Formula, System, Theory, Aluminum–chlorine distance for the bond that the reaction forms [angstrom], Mayer bond index of the Al-Cl bond that the reaction creates
the product complex of the gas-phase ligand exchange Ta(CH3)2Cl3 + Al(CH3)3 → Ta(CH3)3Cl2 + Al(CH3)2Cl, singlet, ωB97X-D3(BJ), 2.26, 0.68
product adduct in the gas-phase ligand-exchange reaction of WH(O)₂Cl with AlH₃ to give WH₂(O)₂ and AlH₂Cl, singlet state, ωB97X-D3(BJ), 2.44, 0.46
TS for the homogeneous vapor-phase exchange of ligands that converts CrO₂Cl₂ and AlH(CH₃)₂ into CrH(O)₂Cl and Al(CH₃)₂Cl, "singlet PES, step 1/2", ωB97X-D3(BJ), 2.62, 0.22
pre-reaction complex of the gas-phase ligand exchange Ta(CH₃)Cl₄ + Al(CH₃)₃ → Ta(CH₃)₂Cl₃ + Al(CH₃)₂Cl, singlet state, ωB97X-D3(BJ), 2.62, 0.24